Simulation summary

Calculations on CoF3 in C2/m with r²SCAN+U yield a density of 3.24 g/cm³ and an energy above competing phases of 31 meV/atom. As measured, CoF3 (R-3c) has a density of 3.89 g/cm³ (293 K).

Calculations on samarium orthoferrite in R3c, #161 with r2SCAN yield a density of 7.25 g/cm³ and an energy above competing phases of 38 meV/atom. As measured, SmFeO3 (Pnma) has a density of 7.239 g/cm³ (single crystal, X-ray density, X-ray diffraction).

Calculations on Cs3V2Br9 in P-3m1 with r²SCAN+U+rVV10 yield a density of 4.54 g/cm³ and an energy above competing phases of 37 meV/atom.

Calculations on monoclinic AlNbO4 in C2/m with PBE yield a density of 4.22 g/cm³, an energy above competing phases of -29 meV/atom and a cohesive energy of 6.65 eV/atom.

Calculations on Fe₂LiOCl₅ in Cm, #8 with r²SCAN+U+rVV10 yield a density of 2.97 g/cm³.

With r²SCAN+U+rVV10, we obtain for FePb₃As₈O₂₄ in C2/m, #12 a density of 6.44 g/cm³ and an energy above competing phases of 18 meV/atom.

Calculations on AcTe₂ in P4/nmm, #129 with PBE yield a density of 7.65 g/cm³, an energy above competing phases of -33 meV/atom, a cohesive energy of 4.25 eV/atom and a states at Fermi level of 0.19 per eV per atom.

With PBE, we obtain for LiMgPdH6 in F-43m a density of 3.33 g/cm³, an energy above competing phases of 142 meV/atom, a cohesive energy of 2.38 eV/atom and a states at Fermi level of 0.18 per eV per atom.

Calculations on NaRbSe in P4/nmm, #129 with r²SCAN+rVV10 yield a density of 3.42 g/cm³, an energy above competing phases of -47 meV/atom and a cohesive energy of 2.86 eV/atom.

With r2SCAN, we obtain for Cs2AgFeF6 in Fm-3m a density of 5.23 g/cm³, an energy above competing phases of -30 meV/atom and a cohesive energy of 4.00 eV/atom.

With r2SCAN, we obtain for perovskite potassium nickel trifluoride in Pm3̄m, #221 a density of 3.99 g/cm³, an energy above competing phases of -24 meV/atom and a cohesive energy of 4.27 eV/atom. Measurements on it find a density of 3.978 g/cm³ (perovskite, 298 K, X-ray density, X-ray powder diffraction).

Calculations on Sn₂Ge₅Te₂I₁₀ in P3̄m1, #164 with r²SCAN+rVV10 yield a density of 5.28 g/cm³, an energy above competing phases of 21 meV/atom and a cohesive energy of 2.77 eV/atom.

Calculations on BiCuF6 in R-3 with r2SCAN yield a density of 5.59 g/cm³, an energy above competing phases of 31 meV/atom and a cohesive energy of 3.54 eV/atom.

With r2SCAN, we obtain for SnHg₃Na₄ in R3̄m, #166 a density of 7.13 g/cm³, an energy above competing phases of 18 meV/atom, a cohesive energy of 1.38 eV/atom and a states at Fermi level of 0.28 per eV per atom.

With r²SCAN+U, we obtain for Fe₂NiO₂F₄ in P4₂/mnm, #136 a density of 4.64 g/cm³ and an energy above competing phases of 56 meV/atom.

With r2SCAN, we obtain for potassium copper fluoride in Pm3̄m, #221 a density of 4.12 g/cm³, a cohesive energy of 3.85 eV/atom and a states at Fermi level of 0.191 per eV per atom.

Calculations on Al₂NiCaH₂ in Pmmn, #59 (without spin polarization) with r2SCAN yield a density of 3.22 g/cm³, a cohesive energy of 3.53 eV/atom and a states at Fermi level of 0.21 per eV per atom.

With r²SCAN+U, we obtain for sodium nickel fluoride in R3c, #161 a density of 3.97 g/cm³ and an energy above competing phases of 14 meV/atom.

Calculations on Mn3Fe2IrPt4 in P4/mmm with PBE yield a density of 14.60 g/cm³, an energy above competing phases of 7 meV/atom, a cohesive energy of 5.44 eV/atom and a states at Fermi level of 0.58 per eV per atom.

Calculations on Na₃Sb₇ in P6₃mc, #186 (without spin polarization) with r2SCAN yield a density of 3.70 g/cm³ and a cohesive energy of 2.31 eV/atom.

With r2SCAN, we obtain for ZnMoO4 in I-4 a density of 2.51 g/cm³ and a cohesive energy of 5.02 eV/atom. Measurements on ZnMoO4 (P-1) find a density of 4.34 g/cm³.

Calculations on iron phosphate in C222, #21 with r2SCAN yield a density of 1.67 g/cm³. In the lab, FePO4 (α, trigonal, P3121) shows a density of 3.02 g/cm³.

With r²SCAN+rVV10, we obtain for Ta₂S₄I in P3m1, #156 a density of 6.66 g/cm³, an energy above competing phases of 53 meV/atom and a cohesive energy of 5.33 eV/atom.

Calculations on Mg₂Na₂OS₂ in I4/mmm, #139 with r²SCAN+rVV10 yield a density of 2.53 g/cm³ and a cohesive energy of 3.99 eV/atom.